DFT results

- gas-phase reaction HfCpCl3 + SiF(OSiH3)3 → HfCpCl2F + SiCl(OSiH3)3, second reactant: a molecular model of a fluoride; surface modeled: silica: ωB97M-V//ωB97X-D3(BJ) (remark: not checked against measurements) reaction Gibbs free energy (T = 100 °C, p = 1 bar) 31.1 kJ mol⁻¹, reaction Gibbs free energy (T = 200 °C, p = 1 bar) 30.9 kJ mol⁻¹, reaction Gibbs free energy (T = 300 °C, p = 1 bar) 30.7 kJ mol⁻¹, reaction Gibbs free energy (T = 400 °C, p = 1 bar) 30.5 kJ mol⁻¹
- protolytic ligand substitution of MoF₆(g) with HN(CH₃)₂(g) that produces Mo(N(CH₃)₂)F₅(g) and releases HF(g): ωB97M-V//ωB97X-D3(BJ) (remark: this method missed its lab check on transition metals' reaction enthalpies) reaction Gibbs free energy (T = 100 °C, p = 1 bar) -11.1 kJ mol⁻¹, reaction Gibbs free energy (T = 200 °C, p = 1 bar) -10.2 kJ mol⁻¹, reaction Gibbs free energy (T = 300 °C, p = 1 bar) -9.4 kJ mol⁻¹, reaction Gibbs free energy (T = 400 °C, p = 1 bar) -8.6 kJ mol⁻¹
- gas-phase reaction SiCl3(CH2CH2CH3) + Si(CH3)(OSiH3)3 → SiCl2(CH3)(CH2CH2CH3) + SiCl(OSiH3)3, second reactant: a molecular model of a methyl; surface modeled: a low-k organosilicate: ωB97M-V//ωB97X-D3(BJ) (remark: not checked against measurements) reaction Gibbs free energy (T = 100 °C, p = 1 bar) -10.8 kJ mol⁻¹, reaction Gibbs free energy (T = 200 °C, p = 1 bar) -11.5 kJ mol⁻¹, reaction Gibbs free energy (T = 300 °C, p = 1 bar) -12.1 kJ mol⁻¹, reaction Gibbs free energy (T = 400 °C, p = 1 bar) -12.6 kJ mol⁻¹